{"formula": "HfO2", "case": "recoiling O atom, monoclinic baddeleyite structure, axes a < b < c, β = 99°, bonded to 3 Hf, 192-atom cell at 0 K, kicked along [1 -0.98 0.34], 17° from pointing at a bonded neighbour, on a line that passes 0.6 Å from the Hf atom 2.0 Å ahead", "xc": "r²SCAN molecular dynamics", "remark": "this method missed its lab check in oxides; the pseudopotentials are a few % off in the closest collision; from the kinematics of one head-on collision with a free atom", "minimum hydrogen ion kinetic energy to reach the recoil threshold for any stable defect [eV]": 184, "minimum helium ion kinetic energy to reach the recoil threshold for any stable defect [eV]": 64.0, "minimum boron ion kinetic energy to reach the recoil threshold for any stable defect [eV]": 42.6, "minimum fluorine ion kinetic energy to reach the recoil threshold for any stable defect [eV]": 41.3, "minimum argon ion kinetic energy to reach the recoil threshold for any stable defect [eV]": 50.2, "minimum arsenic ion kinetic energy to reach the recoil threshold for any stable defect [eV]": 70.7}